Calculated properties

crystal & symmetry & case & functional & density of states N(E) averaged over approximately EF ± 0.4 eV [states/eV per atom] \\
\hline
Ti4CuAl5 & P3m1 & neutral Ti vacancy (site 4 of 4), 40-atom cell & hybrid DFT (HSE06) & 0.463 \\
MgZr4N5 & I4/m & - & DFT (PBEsol) & 0.222 \\